First-principles data

scheelite-type YVO4 (I4_1/a) was studied in r²SCAN, where its electron effective mass including polaronic renormalisation equals 15 m_0. Within r²SCAN, IrF3 (R-3c) is found to have an electron effective mass including polaronic renormalisation of 4.7 m_0 and a m_pol (holes) of 3.2 m_0.